Simulation summary

formula & system & method & remark & result \\
\hline
Cl elimination from adsorbed SiHCl3 to adsorbed SiHCl2 on Si-terminated PtSi(011) (lattice axes b < a < c) carrying 5.1 F/nm² & surface cell area 1.58 nm² & rev-vdW-DF2 & not checked against measurements; the surface itself rearranges; the layer rearranges into a higher form than its reference, and a lower one may exist & ΔE_rxn (species adsorbed separately) 0.16 eV \\
H-Si(110) surface with each top Si atom singly terminated & etch step (*Si)(*SiH)SiF2 + HF(g) + HF(g) → (*Si)SiF3 + *SiH2 + HF(g) (HF breaking the Si-Si chain bond, with a second HF as the proton's relay; once the site has reacted with 1 HF), 1.25 nm² surface cell & RPBE//r²SCAN+rVV10 & not checked against measurements; other bonds change too & ΔE_rxn with reactants and products at infinite separation -0.12 eV; ΔE_rxn from isolated reactants to adsorbed products (before desorption) -0.24 eV; energy required to desorb the volatile reaction product 0.12 eV \\
otherwise clean Ge(001)-2×1, strained by −3.0% in its plane & reaction BH2* → BH* + H* (decomposition of an adsorbed fragment; the group's H moves to a surface Ge atom that is two bonds from its site, and its B atom bonds to a surface Ge atom that is bonded to its site) at the two atoms of one dimer (Ge-BH2 and Ge-H), 2.41 nm² cell & HSE06-D3(BJ)//r²SCAN+rVV10 & not checked against measurements; the surface rearranged as it relaxed & ΔEr (product at best site found) -0.18 eV \\
the reaction cyclo[C(CH3)(SiH)CHCHCHCH]* → cyclo[C(CH3)(Si)CHCHCHCH]* + H* on Si-terminated HfSi(210) (axes b < c < a) & - & r²SCAN+rVV10//rev-vdW-DF2 & not checked against measurements & ΔE_rxn (species adsorbed separately) 0.31 eV \\
(100) surface of Si0.5Ge0.5 in the 2×1 reconstruction with one F at each end of every dimer & etch step (*Ge)(*Si)(*SiF)GeF + H(g) → (*Ge)(*Si)GeHF + *SiF• (H• breaking the Ge-Si dimer bond, from the Ge side), at a site with one Ge that starts bonded to F at 1.75, Si at 2.40, Si at 2.47 and Ge at 2.44 Å, whose 2.47 Å bond breaks, 1.22 nm² cell & RPBE//r²SCAN+rVV10 & not checked against measurements; one random arrangement of the alloy & reaction energy E_rxn of product formation at the best site located, referenced to infinitely separated reactants -1.11 eV \\
elementary step CHCHCHCHCC* + * → CCHCHCHCC* + H* on Rh(100) & - & optB88-vdW//rev-vdW-DF2 & not checked against measurements & ΔE_rxn (species adsorbed separately) -0.06 eV \\
surface reaction H2O* → OH* + H* over Mo(110) in the presence of 2.3 adsorbed acac groups per nm² & 1.75 nm² cell, acac: acetylacetonate & rev-vdW-DF2 & not checked against measurements; the layer rearranges into a lower form than its reference; the layer has a lower arrangement that the search missed & ΔE_rxn (species adsorbed separately) -1.09 eV \\
elementary step Ta(CH3O)5(NH3)* → Ta(CH3OH)(CH3O)4(NH2)* on the N termination of ε-TaN(10-11) & - & RPBE//rev-vdW-DF2 & this method puts whole depositions too far uphill & ΔE_rxn (species adsorbed separately) 0.35 eV \\
Al–amidinate bond cleavage in Al(CH3CH(CH2)CH3)(Me-amd)* yielding Al(CH3CH(CH2)CH3)* + Me-amd* on RuAl(110) with Al/Ru termination & Me-amd: N,N'-dimethylacetamidinate & rev-vdW-DF2 & this method puts whole depositions too far uphill & ΔE_rxn (species adsorbed separately) 0.08 eV \\
reaction Al(hfac)I2* → AlI2* + hfac* on Al/Cu-terminated η2-CuAl(001) (axes b < c < a) & hfac: hexafluoroacetylacetonate & optB88-vdW//rev-vdW-DF2 & this method puts whole depositions too far uphill & ΔE_rxn (species adsorbed separately) 0.15 eV \\
reaction Cu(Me-amd)* → Cu(CH3NC(CH2)NCH3)* + H* on Al/Cu-terminated θ-CuAl2(101) & Me-amd: N,N'-dimethylacetamidinate & RPBE//rev-vdW-DF2 & this method puts whole depositions too far uphill & ΔE_rxn (species adsorbed separately) 0.91 eV \\
otherwise clean (110)-oriented AlSb surface & reaction C(CH3)3* → H* + CH2C(CH3)2(g) (β-hydride elimination; the group's β H atom goes to a surface Sb atom that is bonded to its site) at two bonded surface atoms (Al-C(CH3)3 and bare Sb), 1.61 nm² surface cell & RPBE//r²SCAN+rVV10 & not checked against measurements & reaction energy with products at infinite separation 0.80 eV; ΔE_rxn (adsorbed products, before desorption) 1.30 eV; energy needed to release the adsorbed product into the gas phase -0.50 eV \\